{"compound": "CsBaIrH₆", "space_group": "F4̄3m", "method": "DFT-HSE06", "computed widest gap near the Fermi level [eV]": 4.160, "computed gap between filled and empty levels [eV]": 4.160}
{"compound": "geikielite (MgTiO₃)", "space_group": "R3̄", "system": "substitutional Br impurity at the O site (Br_O), 1 in 24", "method": "DFT-HSE06", "lattice constant a [Å]": 5.111, "lattice constant c [Å]": 14.17, "mean distance from the doped site to its 4 nearest neighbours [Å]": 2.427, "change in volume per atom [%]": 4.738}
{"compound": "SiO₂", "space_group": "I4̄2d", "system": "substitutional Mg impurity at the Si site (Mg_Si), 1 in 16", "method": "PBEsol+D3(BJ)", "remark": "doubtful: it includes the strain energy of another functional's geometry", "substitution energy [eV]": 7.1}
{"compound": "Au₂Cu₈Ge(110) surface", "space_group": "C2/m", "system": "9.6 Å film", "method": "HISS", "computed band gap [eV]": 0.0}